Computed values

With r2SCAN, we obtain for Y3Au4Zn2 (space group Amm2) a worst-axis ρ_0λ of 19.6 ×10⁻¹⁶ Ω m².

With r2SCAN, we obtain for Mg2ZrPt5 (space group I4/mmm) a size of the Zr NMR quadrupolar coupling C_Q of 15.5 MHz and a max. NQR freq. (Zr) of 4.66 MHz.